Task: estimate the DFT (r2SCAN) result for monoclinic Hf₄Ni₂Al₅ (space group P2/m, no. 10).
Answer: ΔHf -0.5 eV atom⁻¹

Q: What does r2SCAN+rVV10 give for Ba3Au4As4 (space group C2/m)?
A: The ΔHf is -0.8 eV atom⁻¹.